DFT results

When trigonal Co₆ZnGa₅ (space group No. 164) is calculated with r2SCAN meta-GGA, the modulus of elasticity in shear is 97 GPa and the elastic modulus (E) is 244 GPa.
When Cu7Se4 (space group I41) is calculated with HSE06 hybrid DFT, the calculated bandgap energy is 0.00 eV.
When tetragonal Ce₂Ho₃Pa₃O₁₆ (space group No. 115) is calculated with HSE06 hybrid DFT, the mean atomic volume is 12.7 Å3/atom.
When orthorhombic Sr₂TaO₃N (space group No. 71) is calculated with r2SCAN meta-GGA, the D_calc is 6.76 g/cc, the energy relative to the most stable decomposition products is 46 meV per atom and the E_coh per atom is 6.30 eV atom⁻¹.
When Co2GaGe (space group Pmn21) is calculated with r2SCAN meta-GGA, the heat of formation is -0.02 eV atom⁻¹.
When orthorhombic Sc₂Ge₃Te (space group No. 63) is calculated with r2SCAN+rVV10, the calculated bandgap energy is 0.00 eV.
When Ca3Zn3Te2O12 (space group Ia-3d) is calculated with r2SCAN meta-GGA, the modulus of elasticity in shear is 62 GPa and the elastic modulus (E) is 159 GPa.
When rhombohedral Pb₄Hf₉N₆ (space group No. 166) is calculated with r2SCAN meta-GGA, the total magnetic moment per atom is 0.00 Bohr magnetons per atom.
We ran r2SCAN+rVV10 on Ti4V4Re2O25 (space group P-1) and found that its total magnetic moment per atom is 0.00 Bohr magnetons per atom.
When the (001) face of monoclinic CsTeO₃F (space group No. 14) is calculated with r2SCAN+rVV10, the ionization potential (IP) is 6.35 eV.
We ran r2SCAN meta-GGA on tetragonal Nb₆Ni₁₆Ge₃As₄ (space group No. 139) and found that its modulus of elasticity in shear is 81 GPa and its elastic modulus (E) is 217 GPa.
When CeAl2N3 (space group Cmc21) is calculated with r2SCAN meta-GGA (remark: the magnetic order is undecided), the largest atomic magnetic moment is 0.92 μ_B and the spontaneous magnetization is 0.00 T.
We ran r2SCAN+rVV10 on trigonal GaCr₁₄Te₂₈ (space group No. 147) and found that its D_calc is 6.49 g/cc, its energy relative to the most stable decomposition products is 30 meV per atom, its E_coh per atom is 3.29 eV atom⁻¹ and its density of states at the Fermi energy is 0.37 per eV per atom.
When tetragonal LiCd₂Zn₂AlS₆ (space group No. 122) is calculated with HSE06 hybrid DFT, the calculated direct band gap is 3.37 eV.
When orthorhombic ZrZnAs₂ (space group No. 59) is calculated with r2SCAN meta-GGA, the calculated bandgap energy is 0.00 eV.
When the (101̄2) face of hexagonal Sc₂TaCO₂ (space group No. 194) is calculated with r2SCAN meta-GGA, the surface formation energy is 0.83 J/m2.